hybrid DFT (HSE06) gives GaAlN2 in P3m1 a calculated minimum direct band gap of 4.25 eV.
DFT (r2SCAN) predicts that ZrHf$_{2}$O$_{6}$ in P$\bar{3}$1m has an average volume per atom of 12.5 Å³/atom.
DFT (r2SCAN) predicts that Zr12Ge2N4PoTe in Pmm2 has a formation energy of -1.20 eV atom⁻¹.
DFT (r2SCAN) predicts that W$_{4}$BaB$_{4}$ in C2/m has a modulus of rigidity of 44 GPa and an E of 109 GPa.